Task: estimate the harmonic transition-state theory on r²SCAN+rVV10//rev-vdW-DF2 result for dissociation of adsorbed CH3CH(CH3)CH3 into CH3CH(CH2)CH3* and H* on Al-terminated θ-CuAl2(001) (remark: the same calculation in rev-vdW-DF2 missed its lab check on barriers).
Answer: log10 kf(200 °C) in s⁻¹ -1.6, log10 kf(300 °C) in s⁻¹ 0.8, log10 kf(400 °C) in s⁻¹ 2.4, 300 °C reverse rate constant per site at unit coverages, log10(k/s⁻¹) 4.1 and log10 of the reactive sticking coefficient at 300 °C -11.6

Q: What does PBEsol (partly with r²SCAN force constants) + T-matrix and Boltzmann transport give for F(i) in 3C-silicon carbide (F-43m) (charge state +1, free-carrier scattering neglected, defect concentration 1 × 10²⁰ cm⁻³) (remark: the same calculation in r2SCAN missed its lab check on dopants that give free carriers; the defect's scattering is probably a little low; from a small supercell, whose images affect the defect strongly; rough, as an atom is too loosely held to be harmonic)?
A: The average phonon-defect scattering rate at 2 THz is 0.17 ns⁻¹, the average phonon-defect scattering rate at 3 THz is 60 ns⁻¹, the average phonon-defect scattering rate at 4 THz is 3.2 ns⁻¹, the average phonon-defect scattering rate at 6 THz is 86 ns⁻¹, the average phonon-defect scattering rate at 8 THz is 72 ns⁻¹ and the average phonon-defect scattering rate at 12 THz is 44 ns⁻¹.

Q: What does transition-state theory on RPBE with PBEsol's prefactor give for an isolated Ru adatom on a monolayer of Co grown pseudomorphically on Ru(0001) (remark: not checked against measurements; the adatom is metastable, as it's lower once it enters or rearranges the surface; it's partly embedded in the top layer; the program warned about an electronic state; functionals disagree on its spin; the added element's arrangement is assumed)?
A: The k_hop per path along the easiest direction (T = 25 °C) is 9e+10 s⁻¹ and the k_hop per path along the easiest direction (T = 100 °C) is 2.1e+11 s⁻¹.

Task: estimate the PBEsol ΔSCF on r²SCAN+rVV10 geometries result for a Si atom (in ClH2Si; bonded to 2 H and Cl, and to N of the surface) of reacted SiH2Cl2 (split into ClH2Si (on Al and N) and Cl (on Al)) on clean AlN(10-10) (surface coverage 1.08 nm⁻²) (remark: not checked against measurements; other products may be lower).
Answer: Si 2p3/2 BE shift relative to gas-phase SiH2Cl2 (Si bonded to 2 H and 2 Cl) -2.04 eV